First-principles data

Calculations on HI on CH2CHCHCH2/Mo(110) at a precoverage of 1.8 CH2CHCHCH2/nm² (supercell area of 1.12 nm²) with rev-vdW-DF2 (remark: this method missed its lab check on clean surfaces; the layer has a lower arrangement that the search missed) yield an adsorption energy ΔE_ads (exothermic negative) of -0.86 eV.